InAu3Cu3Ag [P-6m2] by optPBE-vdW -> theoretical band gap E_g 0.0 eV
ordered InSn0.5Ge0.5Te2 [P-1], P-1-ordered by DFT-PBEsol -> theoretical band gap E_g 0.0 eV
VNi5Cu2 [I4/mmm] by PBEsol+DMFT -> theoretical band gap E_g 0.0 eV
Mg2ZnHgSSe3 [Pm] by LMBJ -> theoretical band gap E_g 1.9 eV
RhPtW6 [P4/mmm], +2% [001] uniaxial strain, lateral dimensions fixed by MS0 -> theoretical band gap E_g 0.0 eV
2H-WSe2, under +1.12% shear between [1-100] and [11-20] by rev-vdW-DF2 -> theoretical band gap E_g 0.9 eV; vs expt.: unstrained WSe2 (P63/mmc): band gap = 1.21 eV (indirect, bulk)
GeSiO4 [Fdd2], +3% uniaxial strain along [001], other dimensions held by AM05 -> theoretical band gap E_g 4.3 eV
β-O [R-3m] by mBEEF -> theoretical band gap E_g 2.6 eV